Calculated properties

Compound & Space group & Functional & Result \\
\hline
TiCa6O8 & Fm-3m & r2SCAN shifted to the HSE06 gap & refractive index extrapolated to infinite wavelength 1.86; high-frequency dielectric constant 3.45; RI at 589 nm 1.89; V-number 34; direct absorption onset at α = 1 μm⁻¹ 5.21 eV; theoretical absorption edge offset above Eg 0.01 eV \\
RuCoSrO6 & P312 & r2SCAN+U shifted to the HSE06 gap & refractive index extrapolated to infinite wavelength 3.01; high-frequency dielectric constant 9.05; RI at 589 nm 2.27; Δn(λ → ∞) 0.670; double refraction for 589 nm light 0.335; direct absorption onset at α = 1 μm⁻¹ 1.49 eV \\
La2LiHO3 & Immm & r2SCAN shifted to the HSE06 gap & refractive index extrapolated to infinite wavelength 2.14; high-frequency dielectric constant 4.59; RI at 589 nm 2.20; Δn(λ → ∞) 0.111; double refraction for 589 nm light 0.123; V-number 29 \\
ZnCa2O3 & Immm & r2SCAN shifted to the HSE06 gap & refractive index extrapolated to infinite wavelength 1.92; high-frequency dielectric constant 3.68; RI at 589 nm 1.95; Δn(λ → ∞) 0.024; double refraction for 589 nm light 0.026; V-number 36 \\
MoKF4 & P-1 & r2SCAN+U shifted to the HSE06 gap & refractive index extrapolated to infinite wavelength 1.54; high-frequency dielectric constant 2.36; RI at 589 nm 1.55; Δn(λ → ∞) 0.039; double refraction for 589 nm light 0.039; V-number 49 \\
C14H8I2N4 & P21/c & r2SCAN+rVV10 shifted to the HSE06 gap & refractive index extrapolated to infinite wavelength 1.85; high-frequency dielectric constant 3.44; RI at 589 nm 1.92; Δn(λ → ∞) 0.408; double refraction for 589 nm light 0.464; V-number 17 \\
KFr2SbI6 & Fm-3m & r2SCAN+rVV10 shifted to the HSE06 gap & refractive index extrapolated to infinite wavelength 2.08; high-frequency dielectric constant 4.34; RI at 589 nm 2.24; V-number 7.6; direct absorption onset at α = 1 μm⁻¹ 2.99 eV; theoretical absorption edge offset above Eg 0.02 eV \\
ZrP2Se6 & R3 & r2SCAN+rVV10 shifted to the HSE06 gap & refractive index extrapolated to infinite wavelength 2.79; high-frequency dielectric constant 7.79; RI at 589 nm 3.25; Δn(λ → ∞) 0.323; double refraction for 589 nm light 0.436; direct absorption onset at α = 1 μm⁻¹ 2.32 eV \\